DFT results

FeSe (Cmme), (001)-plane biaxial strain: +1.5%; rev-vdW-DF2; density of states within about 0.4 eV of the Fermi level: 0.651 states/eV per atom; largest spin moment on one atom: 1.446 μB; energy relative to the unstrained cell: 2.530 meV/atom; mean in-plane stress, positive in tension: 1.461 GPa
Nb4O5S5 (P-1); DFT-PBE (remark: doubtful); density of states within about 0.4 eV of the Fermi level: 0.241 states/eV per atom
ZrHf3Si8 (C222); rSCAN; density of states within about 0.4 eV of the Fermi level: 0.293 states/eV per atom
MoN6Nb5 (P-6m2), (0001)-plane biaxial strain: -2%; DFT (LDA); density of states within about 0.4 eV of the Fermi level: 0.269 states/eV per atom; energy relative to the unstrained cell: 20.66 meV/atom; mean in-plane stress, positive in tension: -16.33 GPa
Al3Ga3N4Sb2 (P3m1); DFT (r2SCAN); density of states within about 0.4 eV of the Fermi level: 0.187 states/eV per atom
NbSe8TaW2 (Pmm2), (010)-plane biaxial strain: +0.8%; GFN1-xTB (tight binding); density of states within about 0.4 eV of the Fermi level: 0.461 states/eV per atom; energy relative to the unstrained cell: 1.215 meV/atom; mean in-plane stress, positive in tension: 1.318 GPa
Ni2Ge (Pnma); WC; density of states within about 0.4 eV of the Fermi level: 0.494 states/eV per atom
AgCu5Sn2 (Pm), (100)-plane biaxial strain: +2%; DFT-PBEsol; density of states within about 0.4 eV of the Fermi level: 0.262 states/eV per atom; energy relative to the unstrained cell: 4.790 meV/atom; mean in-plane stress, positive in tension: 2.827 GPa